{"compound": "Fe6Pd3PtNi4", "space_group": "P1, No. 1", "method": "hybrid DFT (HSE06)", "remark": "doubtful: it includes the strain energy of another functional's geometry", "E_form [eV per atom]": -0.20}
{"compound": "AuCuIn", "space_group": "I4mm, No. 107", "method": "DFT (r2SCAN)", "E_form [eV per atom]": -0.08}
{"compound": "Ba2Au6SiGe", "space_group": "P4mm", "method": "DFT (r2SCAN)", "E_form [eV per atom]": -0.61}
{"compound": "Pt3AgAu", "space_group": "Cm", "method": "SOGGA", "remark": "doubtful: it includes the strain energy of another functional's geometry", "E_form [eV per atom]": 0.00}
{"compound": "PtNi3Ge4", "space_group": "Pm", "method": "r2SCAN+rVV10", "E_form [eV per atom]": -0.33}
{"compound": "Nb4Sn3", "space_group": "I4/mmm, No. 139", "method": "DFT-LDA", "remark": "doubtful: it includes the strain energy of another functional's geometry", "E_form [eV per atom]": -0.18}
{"compound": "MgPtPd4", "space_group": "Cmmm, No. 65", "method": "SOGGA", "remark": "doubtful: it includes the strain energy of another functional's geometry", "E_form [eV per atom]": -0.32}
{"compound": "GeSbF5", "space_group": "P1, No. 1", "method": "rev-vdW-DF2", "E_form [eV per atom]": -2.30}
{"compound": "FeNiPt5", "space_group": "Imm2, No. 44", "method": "SevenNet-0 (machine-learned potential)", "E_form [eV per atom]": -0.04}
{"compound": "SrHfSb2", "space_group": "R-3m, No. 166", "method": "PET-OMat-S (machine-learned potential)", "E_form [eV per atom]": -0.72}
{"compound": "AgTlS2", "space_group": "I-42d, No. 122", "method": "hybrid DFT (HSE06)", "E_form [eV per atom]": -0.21}
{"compound": "Li6TaNb4VCo6Al6", "space_group": "P1, No. 1", "method": "DFT (r2SCAN)", "E_form [eV per atom]": -0.15}
{"compound": "MgIrZn2", "space_group": "I-4m2, No. 119", "method": "DFT-LDA", "remark": "doubtful: it includes the strain energy of another functional's geometry", "E_form [eV per atom]": -0.25}
{"compound": "NbRhCoGa", "space_group": "F-43m", "method": "BEEF-vdW", "remark": "doubtful: it includes the strain energy of another functional's geometry", "E_form [eV per atom]": -0.38}
{"compound": "HgSn3SbAs", "space_group": "P21/m, No. 11", "method": "PET-OMat-S (machine-learned potential)", "E_form [eV per atom]": 0.02}
{"compound": "HfVAu4", "space_group": "P4/mmm", "method": "hybrid DFT (HSE06)", "remark": "doubtful: it includes the strain energy of another functional's geometry", "E_form [eV per atom]": -0.42}